Simulation summary

Formula	Symmetry	Theory	V/N [Å3/atom]
ordered HfGeSe$_{0.25}$S$_{0.75}$	I4mm	HSE06	18